Simulation summary

trigonal PdPtSb2 in P-3m1, no. 164
functional: PBEsol
density of states within about 0.4 eV of the Fermi level: 0.507 states/eV per atom